Computed values

Crystal	Symmetry	Case	Method	Remark	Result
barium silicide BaSi₂	No. 212	+1.5% strain applied along the [001] axis	vdW-DF3-opt2	-	ΔE vs. the undeformed cell 0.987 meV/atom; uniaxial normal stress (compression negative) 0.846 GPa
CN	No. 58	+1% biaxial strain in (010), no Poisson relaxation	PBEsol	-	ΔE vs. the undeformed cell 3.911 meV/atom; average in-plane stress (tensile positive) 10.63 GPa
TiAl3-type VPd₃	-	+4.5% shear, axes [100] and [001]	GAM	doubtful	ΔE vs. the undeformed cell 10.63 meV/atom; shearing stress 4.808 GPa
Al3BN4	P-43m	+0.5% biaxial strain in the (110) plane	MS0	-	ΔE vs. the undeformed cell 0.625 meV/atom; average in-plane stress (tensile positive) 2.703 GPa